## NaAg4Cl5 (I4/mmm)
vdW-DF-cx results
effective mass of electrons: 0.29 mₑ

## CsKCd2P2 (C2/m)
GGA-PBEsol results
effective mass of electrons: 0.05 mₑ

## tetragonal BeAg2I4 (I-42m)
HISS results
effective mass of electrons: 0.27 mₑ

## tetragonal KAgC2 (P4_2/mmc)
r²SCAN results
effective mass of electrons: 0.37 mₑ

## Ba3MoO6 (C2/m)
r2SCAN+D3(BJ) results
effective mass of electrons: 0.87 mₑ

## BaAgBiS3 (P21/m)
r2SCAN+D3(BJ)-ATM results
effective mass of electrons: 0.40 mₑ

## AlB2P2As (C2)
r²SCAN results
effective mass of electrons: 0.32 mₑ

## monoclinic Ta2S5 (C2/c)
GGA-PBEsol results
remark: doubtful
effective mass of electrons: 0.49 mₑ

## monoclinic SrCa2In2As4 (C2/m)
r²SCAN results
effective mass of electrons: 0.32 mₑ

## trigonal Li2SrSe2 (P-3m1)
GGA-PBEsol results
effective mass of electrons: 0.62 mₑ

## orthorhombic Mg2SbPO6 (Cmcm)
GGA-PBEsol results
effective mass of electrons: 0.84 mₑ

## orthorhombic BiSbS2I2 (Pmn2_1), atomically thin sheet, 1 layer
r2SCAN+D3(BJ) results
effective mass of electrons: 0.31 mₑ

## orthorhombic Ga2Te5 (Cmc2_1), atomically thin sheet, 2 layers
HISS results
remark: doubtful
effective mass of electrons: 0.24 mₑ

## PuBr3-type NdBr3, atomically thin sheet, 1 layer
r2SCAN+D3(BJ) results
remark: doubtful
effective mass of electrons: 3.59 mₑ

## orthorhombic K2Pd3Se4 (Fmmm)
GGA-PBEsol results
effective mass of electrons: 0.54 mₑ

## wurtz-stannite AgCd2GaSe4
r²SCAN results
effective mass of electrons: 0.10 mₑ